## Al6Ge5 (R-3c), Pd substituting for Ge (4-fold site), 1 in 20
DFT (LDA) results
remark: doubtful: it includes the strain energy of another functional's geometry
substitutional energy: 0.08 eV

## In2S3 (I41/amd), Ga substituting for In (site 1 of 3), 1 in 16
DFT-HSE06 results
remark: doubtful: it includes the strain energy of another functional's geometry
substitutional energy: 0.14 eV

## Zr3Ta2Ge3 (P63/mcm), Nb substituting for Zr, 1 in 12
DFT-HSE06 results
substitutional energy: 0.92 eV

## PtPdSi (P4/nmm), Ga_Si, on 1 of 8 sublattice sites
MS-B86bl results
substitutional energy: -0.13 eV